Relaxed structures from a DFT study of the reaction Si2Cl6 → SiCl3* + SiCl3* (dissociative adsorption; SiCl3 = trichlorosilyl) on bare Si(100), with buckled dimers (p(2×2))

They can include metastable forms, forms that only their symmetry keeps from distorting, and reference structures, such as a clean host or a free molecule. Many lattices were held, and may come from another functional. Learned potentials proposed many of the starting structures, and made any amorphous part.

A slab (6 Cl, 16 H and 58 Si atoms), relaxed in r2SCAN+rVV10 with the first 32 atoms held:
80
Lattice="10.8715 0 0 0 10.8715 0 0 0 25" pbc="T T F"
H 0.814 0.797 6.007
H 6.227 0.815 6
H 1.92 1.904 6.007
H 7.338 1.927 6
H 3.515 3.532 6.007
H 8.969 3.509 6
H 4.622 4.638 6.007
H 10.08 4.62 6
H 6.25 6.233 6.007
H 0.791 6.251 6
H 7.356 7.339 6.007
H 1.903 7.362 6
H 3.533 8.945 6
H 8.951 8.968 6.007
H 4.644 10.056 6
H 10.057 10.074 6.007
Si 0 0 6.928
Si 5.436 0 6.928
Si 2.718 2.718 6.928
Si 8.154 2.718 6.928
Si 0 5.436 6.928
Si 5.436 5.436 6.928
Si 2.718 8.154 6.928
Si 8.154 8.154 6.928
Si 4.077 1.359 8.287
Si 9.513 1.359 8.287
Si 1.359 4.077 8.287
Si 6.795 4.077 8.287
Si 4.077 6.795 8.287
Si 9.513 6.795 8.287
Si 1.359 9.513 8.287
Si 6.795 9.513 8.287
Si 8.117 0.032 9.643
Si 5.459 2.695 9.647
Si 10.849 2.734 9.644
Si 8.178 5.405 9.639
Si 2.699 5.462 9.644
Si 0.021 8.136 9.639
Si 5.405 8.188 9.639
Si 2.751 10.844 9.644
Si 1.364 1.347 10.91
Si 4.08 4.085 10.92
Si 6.792 6.798 10.887
Si 9.499 9.515 10.9
Si 6.777 1.356 11.104
Si 9.504 4.059 11.088
Si 1.37 6.813 11.079
Si 4.093 9.524 11.107
Si 2.757 2.678 12.232
Si 5.463 5.435 12.229
Si 8.127 8.168 12.204
Si 10.865 10.857 12.23
Si 0.001 5.447 12.447
Si 5.432 0.007 12.548
Si 8.139 2.713 12.507
Si 2.718 8.169 12.502
Si 9.484 1.188 13.74
Si 1.418 4.026 13.707
Si 6.665 4.116 13.75
Si 4.19 6.763 13.743
Si 9.423 6.849 13.686
Si 3.979 1.44 13.797
Si 6.951 9.473 13.751
Si 1.362 9.661 13.775
Si 0.682 1.953 14.437
Si 3.503 4.673 14.513
Si 10.166 8.897 14.513
Si 7.654 5.914 14.922
Si 6.008 7.665 14.948
Si 2.278 0.473 15.153
Si 5.038 3.095 15.152
Si 8.57 10.44 15.211
Cl 9.337 3.307 16.646
Si 8.491 5.16 16.969
Si 5.478 8.358 17.112
Cl 4.82 10.293 17.056
Cl 9.997 6.36 17.671
Cl 4 7.199 17.924
Cl 7.08 4.876 18.407
Cl 7.097 8.365 18.353

A slab (6 Cl, 16 H and 58 Si atoms), relaxed in r2SCAN+rVV10 with the first 32 atoms held:
80
Lattice="10.8715 0 0 0 10.8715 0 0 0 25" pbc="T T F"
H 0.814 0.797 6.007
H 6.227 0.815 6
H 1.92 1.904 6.007
H 7.338 1.927 6
H 3.515 3.532 6.007
H 8.969 3.509 6
H 4.622 4.638 6.007
H 10.08 4.62 6
H 6.25 6.233 6.007
H 0.791 6.251 6
H 7.356 7.339 6.007
H 1.903 7.362 6
H 3.533 8.945 6
H 8.951 8.968 6.007
H 4.644 10.056 6
H 10.057 10.074 6.007
Si 0 0 6.928
Si 5.436 0 6.928
Si 2.718 2.718 6.928
Si 8.154 2.718 6.928
Si 0 5.436 6.928
Si 5.436 5.436 6.928
Si 2.718 8.154 6.928
Si 8.154 8.154 6.928
Si 4.077 1.359 8.287
Si 9.513 1.359 8.287
Si 1.359 4.077 8.287
Si 6.795 4.077 8.287
Si 4.077 6.795 8.287
Si 9.513 6.795 8.287
Si 1.359 9.513 8.287
Si 6.795 9.513 8.287
Si 8.134 0.018 9.647
Si 5.476 2.683 9.644
Si 10.836 2.751 9.644
Si 8.18 5.405 9.638
Si 2.7 5.451 9.64
Si 0.023 8.124 9.644
Si 5.406 8.189 9.638
Si 2.736 10.861 9.644
Si 1.352 1.376 10.909
Si 4.093 4.074 10.901
Si 6.795 6.797 10.883
Si 9.511 9.5 10.921
Si 6.813 1.358 11.104
Si 9.494 4.07 11.107
Si 1.352 6.777 11.081
Si 4.081 9.534 11.089
Si 10.835 0.037 12.228
Si 2.727 2.731 12.23
Si 5.462 5.427 12.202
Si 8.129 8.148 12.23
Si 5.451 0 12.509
Si 8.16 2.709 12.544
Si 0.003 5.42 12.503
Si 2.716 8.145 12.453
Si 4.099 1.522 13.741
Si 6.642 4.117 13.74
Si 4.171 6.743 13.691
Si 9.406 6.826 13.747
Si 6.93 9.467 13.75
Si 1.297 9.567 13.712
Si 9.614 1.276 13.793
Si 1.36 3.927 13.774
Si 2.027 0.771 14.448
Si 3.427 4.691 14.508
Si 10.083 8.92 14.518
Si 5.946 7.669 14.929
Si 7.589 5.913 14.95
Si 0.43 2.256 15.16
Si 5.022 3.149 15.195
Si 8.548 10.5 15.155
Cl 4.294 10.301 16.63
Cl 8.608 3.17 17.017
Si 5.133 8.449 16.974
Si 8.099 5.151 17.1
Cl 3.628 7.272 17.714
Cl 9.665 6.189 17.91
Cl 6.501 5.25 18.363
Cl 6.563 8.749 18.391

A slab (6 Cl, 16 H and 58 Si atoms), relaxed in r2SCAN+rVV10 with the first 32 atoms held:
80
Lattice="10.8715 0 0 0 10.8715 0 0 0 25" pbc="T T F"
H 0.814 0.797 6.007
H 6.227 0.815 6
H 1.92 1.904 6.007
H 7.338 1.927 6
H 3.515 3.532 6.007
H 8.969 3.509 6
H 4.622 4.638 6.007
H 10.08 4.62 6
H 6.25 6.233 6.007
H 0.791 6.251 6
H 7.356 7.339 6.007
H 1.903 7.362 6
H 3.533 8.945 6
H 8.951 8.968 6.007
H 4.644 10.056 6
H 10.057 10.074 6.007
Si 0 0 6.928
Si 5.436 0 6.928
Si 2.718 2.718 6.928
Si 8.154 2.718 6.928
Si 0 5.436 6.928
Si 5.436 5.436 6.928
Si 2.718 8.154 6.928
Si 8.154 8.154 6.928
Si 4.077 1.359 8.287
Si 9.513 1.359 8.287
Si 1.359 4.077 8.287
Si 6.795 4.077 8.287
Si 4.077 6.795 8.287
Si 9.513 6.795 8.287
Si 1.359 9.513 8.287
Si 6.795 9.513 8.287
Si 8.146 0.007 9.647
Si 5.479 2.679 9.643
Si 10.825 2.763 9.642
Si 8.173 5.417 9.641
Si 2.701 5.451 9.639
Si 0.036 8.113 9.645
Si 5.396 8.195 9.637
Si 2.725 10.865 9.645
Si 1.333 1.383 10.904
Si 4.093 4.07 10.895
Si 6.786 6.813 10.887
Si 9.528 9.489 10.921
Si 6.825 1.346 11.093
Si 9.494 4.09 11.108
Si 1.363 6.767 11.095
Si 4.061 9.529 11.087
Si 2.723 2.726 12.214
Si 5.464 5.421 12.2
Si 8.178 8.108 12.231
Si 0.004 10.87 12.24
Si 5.438 0.006 12.483
Si 8.156 2.714 12.525
Si 10.866 5.431 12.525
Si 2.705 8.155 12.481
Si 4.082 1.513 13.722
Si 6.645 4.11 13.736
Si 4.173 6.736 13.693
Si 6.861 9.413 13.709
Si 9.682 1.367 13.785
Si 1.357 3.912 13.763
Si 9.474 6.909 13.785
Si 1.215 9.498 13.757
Si 2.046 0.676 14.462
Si 3.424 4.679 14.489
Si 8.919 10.167 14.512
Si 7.67 5.875 14.934
Si 5.985 7.594 14.937
Si 0.497 2.241 15.213
Si 5.012 3.14 15.18
Si 10.449 8.566 15.203
Cl 4.373 10.289 16.613
Cl 8.438 2.995 16.915
Si 5.213 8.438 16.968
Si 8.105 5.016 17.073
Cl 3.737 7.293 17.792
Cl 9.757 5.848 17.937
Cl 6.724 8.76 18.298
Cl 6.526 5.209 18.351

A slab (6 Cl, 16 H and 58 Si atoms), relaxed in r2SCAN+rVV10 with the first 32 atoms held:
80
Lattice="10.8715 0 0 0 10.8715 0 0 0 25" pbc="T T F"
H 0.814 0.798 6.007
H 6.227 0.815 6
H 1.92 1.904 6.007
H 7.338 1.927 6
H 3.515 3.532 6.007
H 8.969 3.509 6
H 4.622 4.638 6.007
H 10.08 4.62 6
H 6.25 6.233 6.007
H 0.791 6.251 6
H 7.356 7.339 6.007
H 1.903 7.362 6
H 3.533 8.945 6
H 8.951 8.968 6.007
H 4.644 10.056 6
H 10.057 10.074 6.007
Si 0 0 6.928
Si 5.436 0 6.928
Si 2.718 2.718 6.928
Si 8.154 2.718 6.928
Si 0 5.436 6.928
Si 5.436 5.436 6.928
Si 2.718 8.154 6.928
Si 8.154 8.154 6.928
Si 4.077 1.359 8.287
Si 9.513 1.359 8.287
Si 1.359 4.077 8.287
Si 6.795 4.077 8.287
Si 4.077 6.795 8.287
Si 9.513 6.795 8.287
Si 1.359 9.513 8.287
Si 6.795 9.513 8.287
Si 8.147 0.007 9.644
Si 5.477 2.679 9.636
Si 10.833 2.762 9.643
Si 8.161 5.429 9.647
Si 2.699 5.455 9.64
Si 0.046 8.107 9.641
Si 5.397 8.189 9.645
Si 2.733 10.854 9.639
Si 1.353 1.376 10.895
Si 4.095 4.068 10.888
Si 6.774 6.812 10.922
Si 9.539 9.487 10.902
Si 6.812 1.345 11.086
Si 9.5 4.108 11.094
Si 1.373 6.777 11.108
Si 4.05 9.516 11.094
Si 0.011 0.003 12.214
Si 2.704 2.746 12.2
Si 5.395 5.459 12.231
Si 8.159 8.157 12.241
Si 8.161 2.719 12.483
Si -0.001 5.437 12.525
Si 2.716 8.147 12.524
Si 5.439 10.858 12.477
Si 4.017 1.449 13.691
Si 9.67 1.365 13.721
Si 1.394 3.926 13.738
Si 6.696 4.138 13.71
Si 4.193 6.754 13.784
Si 9.522 6.96 13.787
Si 6.784 9.37 13.752
Si 1.196 9.506 13.763
Si 1.957 0.703 14.489
Si 7.45 6.194 14.516
Si 8.834 10.201 14.461
Si 4.876 3.258 14.934
Si 3.161 4.948 14.934
Si 0.422 2.296 15.184
Si 5.853 7.73 15.194
Si 10.397 8.647 15.214
Cl 7.585 1.66 16.603
Cl 0.296 5.718 16.936
Si 5.736 2.502 16.963
Si 2.315 5.374 17.078
Cl 4.61 1.031 17.823
Cl 3.168 7.015 17.943
Cl 2.507 3.789 18.349
Cl 6.066 4.037 18.265
